Calculated properties

InAlTe2ICl (P3m1) was studied in r2SCAN+rVV10, where its calculated Kane energy of the transition across the least direct gap equals 1.02 eV.

La3BeTiTe3S4 (P6_3, No. 173) was studied in DFT (r2SCAN), where its calculated Kane energy of the transition across the least direct gap equals 0.01 eV.

K12Pr10Se3S20 (P2, No. 3) (gap: HSE06, wavelength: 589, thickness: 500) was studied in r2SCAN+rVV10 (remark: 4f levels left out), where its calculated Kane energy of the transition across the least direct gap equals 0.30 eV.

Within DFT (r2SCAN), SiP6SeCl2 (P21/c) (gap: HSE06, wavelength: 589, thickness: 500) is found to have a calculated Kane energy of the transition across the least direct gap of 1.28 eV.

Ag2MgO4 (I41/a) was studied in DFT (r2SCAN), where its calculated Kane energy of the transition across the least direct gap equals 0.00 eV.

GaGeSe (R-3m, No. 166) was studied in r2SCAN+D4, where its calculated Kane energy of the transition across the least direct gap equals 0.52 eV.

Within DFT (r2SCAN), Mg2AsN3 (Cmc21) is found to have a calculated Kane energy of the transition across the least direct gap of 3.95 eV.

Sr4Sn2Se9 (Pbam, No. 55) was studied in r2SCAN+rVV10, where its calculated Kane energy of the transition across the least direct gap equals 0.00 eV.

Mg2Ti3O8 (Pmn2_1, No. 31) (gap: HSE06, wavelength: 589, thickness: 500) was studied in DFT (r2SCAN), where its calculated Kane energy of the transition across the least direct gap equals 0.18 eV.

Within DFT (r2SCAN), Cd2TaN3 (Cmc2_1, No. 36) is found to have a calculated Kane energy of the transition across the least direct gap of 0.03 eV and a calculated height of the onset of absorption above the band gap of 0.76 eV.

Y3Zr9Pt9Au3Sb14As2 (R3, No. 146) was studied in DFT (r2SCAN), where its calculated Kane energy of the transition across the least direct gap equals 0.38 eV.

Zn4Sn2SeS3Cl8 (P2/c) (gap: HSE06, wavelength: 589, thickness: 500) was studied in DFT (r2SCAN), where its calculated Kane energy of the transition across the least direct gap equals 0.44 eV.

Within r2SCAN+U, Sc3VO6 (R-3, No. 148) is found to have a calculated Kane energy of the transition across the least direct gap of 0.00 eV, a calculated height of the onset of absorption above the band gap of 0.21 eV, a birefringence at 589 nm of 0.006 and a refractive index at 589 nm of 2.20.

K2Se3 (Aea2, No. 41) was studied in r2SCAN+rVV10, where its calculated Kane energy of the transition across the least direct gap equals 0.37 eV.

Within DFT (r2SCAN), ZrMo6S8 (P-1) is found to have a calculated Kane energy of the transition across the least direct gap of 0.11 eV.

CaNb2O4 (Pbcm, No. 57) was studied in DFT (r2SCAN), where its calculated Kane energy of the transition across the least direct gap equals 1.47 eV.

HgIn2Se2 (P-6m2, No. 187) was studied in DFT (r2SCAN), where its calculated Kane energy of the transition across the least direct gap equals 3.56 eV.

Within DFT (r2SCAN), GaAlN2 (Pmc21) (gap: HSE06, wavelength: 589, thickness: 500) is found to have a calculated Kane energy of the transition across the least direct gap of 8.27 eV.

Within r2SCAN+U, Nb2V4O9 (P-3c1, No. 165) is found to have a calculated Kane energy of the transition across the least direct gap of 0.00 eV, a calculated height of the onset of absorption above the band gap of 0.09 eV, a birefringence at 589 nm of 0.102 and a refractive index at 589 nm of 1.68.

Cu2CdSiTeSe3 (Cm, No. 8) was studied in r2SCAN+rVV10, where its calculated Kane energy of the transition across the least direct gap equals 3.28 eV.

Within DFT (r2SCAN), Mg6TaO8 (Cmme, No. 67) (gap: G0W0, wavelength: 589, thickness: 500) is found to have a calculated Kane energy of the transition across the least direct gap of 0.00 eV.

Rb4Hf4Ge3O16 (P1) (gap: HSE06, wavelength: 420, thickness: 500) was studied in DFT (r2SCAN), where its calculated Kane energy of the transition across the least direct gap equals 0.32 eV.

Within r2SCAN+rVV10, InS (P63/mmc) is found to have a calculated Kane energy of the transition across the least direct gap of 2.62 eV.

Within DFT (r2SCAN), Cu2CdSiTe2Se2 (Fmm2, No. 42) is found to have a calculated Kane energy of the transition across the least direct gap of 1.08 eV.